First-principles data

WTaHf3C5 [Imm2, No. 44] | PBEsol | average bond length from Hf to its 6 closest atoms 2.267 Å